compound & space group & functional & vibrational frequency with the highest IR intensity [1/cm] & integrated IR intensity (strongest peak) [km/mol] & IR intensity summed over all modes [km/mol] & highest infrared-active longitudinal optical mode frequency [1/cm] \\
\hline
Na4Cd2Si3O10 & C2/c & r2SCAN & 924 & 1825 & 9889 & 1071 \\